First-principles data

HSE06 run on ZrTa3C4 (I4/mmm) finished: electronic density of states near the Fermi level (within about 0.4 eV) = 0.250 states/eV per atom